Calculations on cyclo[CH(O)CHCH2CH2CHCH]* + O* → cyclo[CH(O)CHCH2CHCHCH]* + OH* on Ir(211) with harmonic transition-state theory on RPBE//rev-vdW-DF2 yield a log10 of the forward rate constant in site⁻¹ s⁻¹ at 200 °C and unit coverages of -3.9, a log10 of the forward rate constant in site⁻¹ s⁻¹ at 300 °C and unit coverages of -1.0, a log10 of the forward rate constant in site⁻¹ s⁻¹ at 400 °C and unit coverages of 1.1 and a common logarithm of the rate constant of the back reaction in s⁻¹ per site, at 300 °C and unit coverages of -2.4. Calculations on the oxidation of the Ge–H bond in the germanium cluster model Ge(GeH3)2F-H by HO2⁻ in water (stepwise oxidation mechanism, 3 additional explicit waters, etchant concentration 1 mol/L) with ωB97M-V/SMD//B3LYP-D4 (remark: this method missed its lab check; probably too high, as this functional overestimates saddles with a long O-O bond; ωB97M-V's barriers for Ge and SiGe are far above those from measured etch rates) yield a Gibbs energy of activation at 25 °C taken as the largest increase from the reactants or any preceding minimum of 121.3 kJ mol⁻¹, a log₁₀(k_TST/s⁻¹) per bond (25 °C, [etchant] = 1 M) of -8.5 and an Eyring log(k2/M⁻¹ s⁻¹) per bond at 25 °C and infinite dilution of -6.1. Calculations on polar o-HfO2 with 6.25% of the cations replaced by Sc and 1.56% of the O sites left vacant as compensation (film orientation (001), -3% biaxial strain, Hf30Sc2O63 simulation cell, one quasi-random structure) with r2SCAN+rVV10 yield a volume per cation of 31.82 Å3, a mean anion polar displacement (fluorite reference) of 0.291 angstrom and a half the trace of the in-plane stress tensor (tensile positive) of -15.8 GPa. With rev-vdW-DF2, we obtain for the elementary step H2* + Cl* → HCl* + H* on CoAl(110) with mixed Al/Co termination (remark: this method missed its lab check; only an estimate, as no saddle converged) an ETS − EIS, with the reactants adsorbed separately as the initial state of 1.33 eV.